First-principles data

amorphous phase of InGaZnO₄ (270 K/ps quench), O atom (bonded to 2 In, 1 Ga and 1 Zn; 2.64 Å from the defect) at interstitial H (charge +1; as a hydroxyl; nearest metals Zn at 2.6 Å, Ga at 2.7 Å, In at 2.7 Å, Zn at 2.7 Å and Zn at 2.8 Å) | HSE06 on r2SCAN geometries (remark: such values missed their lab check; a learned potential made the glass; the sign means little, as η is near 1) | ¹⁷O C_Q: -0.77 MHz
monoclinic HfO₂, Hf interstitial, N↑ − N↓ equivalent to 1 μB at q = +1 and 0 μB at q = 0, higher-lying local minimum at q = +1 | DD-r2SCAN (remark: such values missed their lab check) | relaxation energy in charge state +1, from the equilibrium geometry of charge state 0: 0.80 eV | SHR in charge state +1, from the geometry of charge state 0: 28 | effective vibrational quantum ħΩ at charge +1 along the generalized coordinate Q between charge states +1 and 0: 21 meV | relaxation energy in charge state 0, from the equilibrium geometry of charge state +1: 0.74 eV | SHR in charge state 0, from the geometry of charge state +1: 25 | effective vibrational quantum ħΩ at charge 0 along the generalized coordinate Q between charge states +1 and 0: 21 meV
amorphous In-Zn oxide (In:Zn = 2:1), H atom (neighbours In at 1.81 Å (which has 4 O), In at 2.12 Å (4 O); nearest O at 2.76 and 2.78 Å) at an O vacancy holding one H (charge +1; as H on metal; the missing O was bonded to 3 In; nearest metals In at 1.8 Å, In at 2.1 Å, In at 3.5 Å, In at 3.6 Å and In at 3.6 Å) | LAK on r2SCAN geometries (remark: such values missed their lab check, which had only other elements; a learned potential made the glass; includes a lasting rearrangement of the glass) | C_Q (e²qQ/h) of ²H: 0.068 MHz | asymmetry parameter η of the electric field gradient tensor: 0.03
α-quartz SiO₂ (P3₂21, trigonal), F interstitial, charge 0, spin 1/2, about C1 symmetry, nucleus: Si with 4 O at 1.59 to 1.62 Å, 3.63 Å from the atom with the most spin | HSE06 hybrid DFT (remark: the isotropic part lacks core polarization) | isotropic hyperfine constant a(²⁹Si): -7.65 MHz | ²⁹Si anisotropic hyperfine parameter b (with A∥ = a + 2b): -1.55 MHz
adsorbed Al atom on the mixed Al–Li termination of L1_2-ordered Al₃Li(110), outermost atoms shifted to the lowest-energy configuration found without enlarging the as-cut cell | r2SCAN meta-GGA (remark: this method missed its lab check on pure metals' adatoms; its lowest form is Al on Li's site plus Li adatom; this form of the face wouldn't be stable in equilibrium) | barrier height for diffusion across [001] (lowest metastable state on the path taken as zero): 0.39 eV
Lu,Ta-codoped polar orthorhombic ZrO₂ (Pca2₁) with 12.5% Lu and 12.5% Ta on the cation sites, stress-free, single Zr₂₄Lu₄Ta₄O₆₄ special quasirandom structure, lowest-barrier path found without constraints for polarization reversal in 32 formula units | HSE06 on r2SCAN+rVV10 geometries (remark: not checked against measurements) | energy barrier to polarisation reversal, ΔEb: 24.2 meV per formula unit
metathesis reaction Ti(CH₃)Cl₃ + AlH₃ → TiH(CH₃)Cl₂ + AlH₂Cl in the gas phase | PW6B95-D3(BJ)//ωB97X-D3(BJ) (remark: not checked against measurements) | ΔH_rxn at 298 K: 29.1 kJ/mol
unsupported 6-cation-layer ZrO₂ (-111) slab cleaved from the monoclinic P21/c phase, clean surfaces, 2 Y substituting for Zr and 1 O vacancy per 44 Å² cell, dopants in the surface cation layer | r2SCAN+rVV10 (remark: not checked against measurements; the k-mesh can miss a band edge) | vacuum level on the side nearer the dopants minus the valence band edge energy: 5.80 eV | ionization energy at the surface far from the dopants: 6.85 eV | electron affinity (EA) at the face closest to the dopants: 1.92 eV | EEA at the face opposite the dopant side: 2.96 eV | calculated energy band gap (counting any surface states): 3.89 eV
gas-phase electron-impact dissociative ionization e + CH₂FCH=CH₂ → CHFCHCH₂⁺ + H + 2e, parent molecule: 3-fluoropropene | CCSD(T)//ωB97X-D3(BJ) | thermochemical onset at 0 K: 11.47 eV
a free-standing (001) film of 3 cation layers cut from monoclinic (P21/c) Hf0.5Zr0.5O2, Hf and Zr in alternate planes, bare | r2SCAN+rVV10 (remark: not checked against measurements; it may have no barrier to the lower form; only metastable) | surface energy per unit area (mean of both faces): 2.10 J/m2 | ΔE vs. bulk monoclinic (P21/c): 1164.7 meV per cation | energy relative to the most stable structure found for this film: 156 meV per cation | absolute vacuum-level difference between the two surfaces: 0.29 eV
gaseous SiEt2Cl⁻, singlet, anion of: chlorodiethylsilicon | ωB97X-D3(BJ) | silicon–carbon distance (centre to ligand): 1.937 Å | d(Si–Cl): 2.254 Å | bond angle ∠(C–Si–C): 97 deg | θ(C–Si–Cl): 96 deg
hydroxylated MgO(111), with 13.1 bridging OH per nm², band of the O-H stretch of OH bonded to three Mg (12 modes per cell), cell area 0.9 nm² | DFT (PBEsol) (remark: not checked against measurements; rough, from few k-points) | IR intensity per cell summed over both in-plane directions: 0.0 km/mol
the gas-phase dissociation CH2I2 → CH2I + I | B2GP-PLYP-D3(BJ)//ωB97X-D3(BJ) (remark: not checked against measurements) | D_0: 2.13 eV
polar orthorhombic (Pca21) HfO₂ with Ca on 3.12% of the cation sites and compensating vacancies on 1.56% of the O sites, (001) film, -3% biaxial strain, Hf₃₁CaO₆₃ SQS cell, single domain, axis 1 = long axis, axis 3 ∥ P (fluorite reference) | r2SCAN+rVV10 (remark: not checked against measurements) | e31: -0.47 C/m2 | e32: -1.65 C/m2 | e15: 0.06 C/m2 | e24: 0.78 C/m2
clean Si(001)-2×1 at an in-plane strain of −3.0%, reaction Si2H6(g) → SiH3* + SiH3* (dissociative adsorption; the two halves go to facing atoms of two dimer rows) at whichever two nearby dimer atoms give the lowest path (bare Si and bare Si), 2.22 nm² surface cell | r2SCAN+rVV10 (remark: this method missed its lab check on barriers; a state with two lone dangling bonds may have a lower, spin-polarized form) | surface reaction barrier from the adsorbed reactant, E_act: 0.54 eV | ETS relative to separated reactants: -0.08 eV | activation energy of the reverse reaction: 1.99 eV | overall activation energy, largest rise from any state to a later one: 0.54 eV
gas-phase electron-impact dissociative ionization e + Ni(CO)₃(PF₃) → Ni(CO)₂(PF₃)⁺ + CO + 2e | B2GP-PLYP-D3(BJ)//ωB97X-D3(BJ) (remark: not checked against measurements; the double hybrid and the other functionals disagree) | thermochemical onset at 0 K: 11.28 eV
bare W(100), one impact of a neutral 15 eV He atom, incident along the normal, on a line that passes 1.81 Å from W at the top and 1.89 Å from W at the top, slab at 0 K | r2SCAN molecular dynamics (remark: one trajectory, not a mean) | peak depth of the impinging He relative to the slab's highest atom (negative on the vacuum side): 6.79 Å | nearest approach of the impinging particle to any tungsten atom: 1.25 Å | maximum recoil energy of any W target atom: 1.34 eV
theta-Al₂O₃ (C2/m, monoclinic), N–F defect pair (N_O–F_O), most stable geometry for each charge state | DD-r2SCAN (remark: the supercell may bias an open shell's anisotropy; not checked against measurements) | algebraically smallest eigenvalue of Pij, the elastic dipole tensor, in the +1 charge state with EF at the valence-band edge (positive if the crystal expands): 2.3 eV | intermediate principal double-force moment of the defect (elastic dipole, positive = expansive), charge +1, Fermi level at the top of the valence band: 5.4 eV | highest elastic dipole principal value for the defect with charge +1, Fermi level at the top of the valence band (expansion positive): 8.5 eV
NH₃* + Cl* → NH₂* + HCl* step on the (111) surface of Cu | optB88-vdW//rev-vdW-DF2 (remark: not checked against measurements) | ΔE of reaction with adsorbates at infinite separation: 1.65 eV
pristine Ru(0001), band of the twist of CH2 bonded to C and S (mixed with the rock of CH3 bonded to C; one mode per cell) at the reacting site after the step EtSH → SEt* + H* (EtSH dissociates at a bond to H), cell area 1.0 nm² | rev-vdW-DF2 (remark: not checked against measurements; the product may have lower forms) | IR intensity per cell from the dynamic dipole normal to the surface: 0.0 km/mol
rutile (TiO₂), Mg incorporated on the Ti sublattice, charge -1, spin 1/2, about Cs symmetry, nucleus: O with 3 Ti at 1.94 to 1.98 Å, 2.69 Å from the atom with the most spin, mean of 2 alike | HSE06 hybrid DFT (remark: this charge is never the stable one) | local p-channel spin population (PAW-sphere projection): 0.018 electrons
diamond-cubic Ge (Fd-3m), vacancy of Ge next to interstitial H, net spin 1 μB at charge -2 and 0 μB at charge -3 | HISS | ΔQ (-2/-3): 2.72 amu^½ Å | peak atomic displacement for the -2/-3 charge-state pair: 0.20 Å
reaction Ir(EtCp)(cod)(g) + 27/8 HCHO(g) → Ir(s) + 21/8 cyclo[C(CHCH3)CHCHCHCH](g) + 27/8 H2O(g), cod: 1,5-cyclooctadiene | ωB97M(2) with measured sublimation enthalpies (remark: the same calculation in ωB97M-V missed its lab check) | change in enthalpy on reaction, ΔH, at 298 K: -0.25 eV
non-crystalline Si₃N₄ with 4.3 surface NH₂ and 4.3 surface NH per square nanometer, reaction N-H* + HfCpCl3 → N-Hf(C5H5)Cl2* + HCl (HfCpCl3 = trichloro(cyclopentadienyl)hafnium), at a gas pressure of 10 Pa, in a 1.16 nm² simulation cell | transition-state theory on HSE06-D3(BJ)//r2SCAN+rVV10 (remark: r2SCAN+rVV10 missed its lab check on sticking probabilities; its edge-sharing tetrahedra may be unusually reactive; one patch of a glass that a learned potential made; the slab has a lower form) | Arrhenius parameter Ea for the rate constant from the adsorbed state at 250 °C: 0.72 eV | base-10 logarithm of the unimolecular rate constant from the adsorbed state in s⁻¹ at 250 °C: 5.2 | base-10 logarithm of the reactive sticking coefficient, 250 °C: -0.1